Computed values

SCAN+rVV10 predicts that a Na dopant on a Sn site in LN-type ZnSnO3 (dopant: Na, 25%) has a theoretical max. energy gap near E_F of 1.655 eV and a theoretical HOMO-LUMO gap of 0.000 eV. Measurements on undoped ZnSnO3 (R3c) find a band gap of 3.4 eV.
hybrid DFT (HSE06) predicts that ordered ReSe0.5Te1.5 [P-1, #2] has a theoretical max. energy gap near E_F of 0.920 eV and a theoretical HOMO-LUMO gap of 0.920 eV.
hybrid DFT (HSE06) predicts that a neutral missing Ni atom in Ac2MnNiO6 [C2/m, #12] (40 atoms/cell) (remark: doubtful) has a theoretical max. energy gap near E_F of 1.002 eV.
DD-r²SCANH predicts that SrCaSSe [R3m, #160] has a theoretical max. energy gap near E_F of 3.871 eV and a theoretical HOMO-LUMO gap of 3.871 eV.
DSH gives a Nb dopant on a Ca site in fluorite CaF2 (dopant: Nb, 12.5%) a theoretical max. energy gap near E_F of 7.563 eV. In experiments on undoped CaF2 (fluorite, Fm-3m), the band gap is 12.0 eV.
DFT (r2SCAN) gives a neutral Si-on-Ge antisite in Sn2GeSi5 [Cmm2] (32-atom cell) a theoretical max. energy gap near E_F of 0.398 eV and a theoretical HOMO-LUMO gap of 0.398 eV.
hybrid DFT (HSE06) gives an Al dopant on a Hg site (site 1 of 3) in Hg3Zn4Te7 [P1, #1] (on 1 of 6 sublattice sites) (remark: doubtful: the k-mesh, or the interpolation on it, may be too coarse) a theoretical max. energy gap near E_F of 1.031 eV.
hybrid DFT (HSE06) gives a S dopant on an O site (site 2 of 4) in BaTeO4 [P21/c, #14] (on 1 of 32 sublattice sites) a theoretical max. energy gap near E_F of 3.999 eV and a theoretical HOMO-LUMO gap of 3.999 eV.